Computed values

We ran LDA (VWN) on θ-TaN (P-6m2, #187) and found that its density of states within about 0.2 eV of the Fermi level is 0.037 states/eV per atom.